[harmonic transition-state theory on r2SCAN+rVV10//rev-vdW-DF2] the reaction TiNCl2* → TiCl2* + N* on N/Ti-terminated TiN(100) (remark: the same calculation in rev-vdW-DF2 missed its lab check on barriers): base-10 logarithm of the forward reaction rate constant in s⁻¹ at 200 °C = -18.8, base-10 logarithm of the forward reaction rate constant in s⁻¹ at 300 °C = -13.2, base-10 logarithm of the forward reaction rate constant in s⁻¹ at 400 °C = -9.3, log₁₀(k_−1/s⁻¹), reverse step, per site with θ = 1 for each reacting adsorbate, T = 300 °C = 11.5
[PBE0-D3(BJ)//ωB97X-D3(BJ)] removal of NH2 from gaseous ZrCl3(NH2) to leave ZrCl3 (remark: not checked against measurements): ΔE_diss(0 K) = 4.16 eV
[r2SCAN+rVV10 + SOC] O on Sb's site in free-standing monolayer antimonene (buckled honeycomb) (remark: such values missed their lab check): (1+/0) defect level above the top of the valence band = -0.39 eV, (1+/0) defect level below the bottom of the conduction band = 1.62 eV, ε(+1/0) − E_vac = -5.19 eV, (0/1−) defect level above the top of the valence band = 0.86 eV, (0/1−) defect level below the bottom of the conduction band = 0.37 eV, ε(0/-1) − E_vac = -3.94 eV
[rev-vdW-DF2] adsorbed Si2H6 on Si-terminated TaSi2(10-12) carrying 6.5 pre-adsorbed I per nm², 1.53 nm² cell (remark: this method missed its lab check on clean surfaces; the surface itself rearranges; an adsorbed state may be short-lived; the search may have missed a lower arrangement of the layer): adsorbate binding energy (negative = attractive) = -0.35 eV
[r2SCAN with a full core hole] a-InGaZnO (In:Ga:Zn = 1:3:2), O atom (neighbours Ga at 1.87 Å (which has 5 O), Ga at 1.90 Å (4 O), Zn at 1.98 Å (4 O); 3.96 Å from the defect) at an O vacancy (charge +2; the missing O was bonded to 1 In, 1 Ga and 1 Zn; nearest metals In at 2.2 Å, Ga at 2.5 Å, Zn at 2.7 Å, Zn at 3.0 Å and Ga at 3.8 Å) (remark: such values missed their lab check; a learned potential made the glass; includes a lasting rearrangement of the glass): shift in the O K-edge absorption threshold with respect to the same atom without the defect = 0.45 eV, ΔE_centroid (O K-edge XAS, relative to the same atom without the defect) = -0.02 eV
[rev-vdW-DF2//r2SCAN+rVV10] Si2Cl6 adsorbed on monolayer MoS2 (freestanding), coverage 0.72 per nm², intact (remark: not checked against measurements): electronic adsorption energy ΔE_ads, exothermic negative = -0.46 eV
[transition-state theory on r2SCAN+rVV10] bare Ru(0001), reaction HfCl4 → HfCl3* + Cl* at a full inhibitor layer of methanethiol (bound by MeSH → CH3S* + ½ H2; 6.3 per nm²), 1.57 nm² cell, gas at 10 Pa (remark: not checked against measurements; an unconfirmed saddle; the product can fall back, so it assumes a further step that takes 1 s; with estimated vibrations): common logarithm of the net per-site reaction rate in s⁻¹ at 150 °C, competition from other reactions ignored = -4.4, common logarithm of the net per-site reaction rate in s⁻¹ at 250 °C, competition from other reactions ignored = -5.5, common logarithm of the net per-site reaction rate in s⁻¹ at 350 °C, competition from other reactions ignored = -6.7
[PBE0-D3(BJ)/SMD//B3LYP-D4] wet-chemical oxidation of the Si-H bond in SiH3-H with an aqueous H2O2 solution, 3 further explicit waters, etchant at 1 mol/L, one-step oxidation (remark: this method missed its lab check; the change with temperature is unreliable): log10 k (Eyring, per bond, k in s⁻¹, 80 °C, 1 M etchant) = -7.2